First-principles data

Within PBEsol ΔSCF on r2SCAN+rVV10 geometries, a surface Ta atom (bonded to 10 Ta, and to 2 F of the adsorbate; 0.3 Å above the adsorbate-free surface's top heavy atom; one of 2 alike) beside reacted MoF6 (split into F4Mo (on Ta) and 2 × F (on Ta)) on clean Ta(110) (θ = 0.81 nm⁻²) (remark: its lab check passed, but had no case like this; other products may be lower) is found to have a BE(Ta 4f7/2) relative to the Fermi edge with single-line experimental calibration of 22.71 eV and a binding energy offset of the tantalum 4f7/2 photoemission peak from the substrate's own peak of 1.15 eV.